amorphous InGaZnO4 of low density (5.53 g/cm³), In atom (bonded to 6 O at 2.07 to 2.65 Å), defect-free, quenched sample 6 / HSE06 on r2SCAN geometries (remark: such values missed their lab check, which had only other elements; a learned potential made the glass) / QCC C_Q for In-115 345 MHz